First-principles data

Crystal & Space group & Case & Functional & Result \\
\hline
TiPd2Zn & P4/mmm, no. 123 & - & PBE & density of electronic states g(E) within roughly 0.2 eV on either side of the Fermi level 0.916 states/eV per atom; mean magnitude of the group velocity on the Fermi surface 2.714 10⁵ m/s \\
(11-20)-oriented FePd surface & R-3m, no. 166 & 9.3 Å thick film & optB88-vdW & density of electronic states g(E) within roughly 0.2 eV on either side of the Fermi level 0.874 states/eV per atom; spin polarisation of the electronic states near the Fermi level -66.32 %; maximum local spin moment 2.978 Bohr magnetons \\
(001)-oriented HfZr2CN2 surface & Immm, no. 71 & 19.6 Å thick film & r²SCAN+rVV10 & density of electronic states g(E) within roughly 0.2 eV on either side of the Fermi level 0.300 states/eV per atom \\
(11-20)-oriented TaVN2 surface & P-6m2, no. 187 & 4.3 Å thick film & r2SCAN & density of electronic states g(E) within roughly 0.2 eV on either side of the Fermi level 0.322 states/eV per atom; spin polarisation of the electronic states near the Fermi level 30.24 %; maximum local spin moment 1.104 Bohr magnetons \\